Computed values

monoclinic magnesium zirconium trioxide [Cm], (001)-plane biaxial strain: -1.2% / GLLB-SC (remark: doubtful) / me*: 1.68 m_0
CuAu-ordered Ga0.5Al0.5N / HSE06@PBE / theoretical band gap: 3.94 eV
rhombohedral NiHfO3 [R3c], lattice fixed to that of NiTiO3 / HSE06 / theoretical Eg^dir: 5.310 eV / largest atomic spin magnetic moment: 1.641 Bohr magnetons
L12 AuCu3, +3% [001] uniaxial strain / r²SCAN / theoretical band gap: 0.00 eV; vs observed: unstrained AuCu3 (Pm-3m): band gap = 0 eV (a metal, no gap)